We ran rev-vdW-DF2 on the band of the symmetric C-H stretch of CH2 bonded to two C (one mode per cell) at the reacting site before the step O-Ru(EtCp)* + N2H4 → O-Ru(NHNH2)* + EtCpH (earlier: Ru(EtCp)(dmpd) binds at O-H and loses dmpd as Hdmpd; dmpd = 2,4-dimethylpentadienyl) on hydroxylated α-cristobalite SiO2(101) (single silanols, 4.9 OH/nm²) (slab model with a cell area of 1.6 nm²) (remark: such values missed their lab check in r2SCAN+rVV10) and found that its harmonic frequency is 2901 cm⁻¹.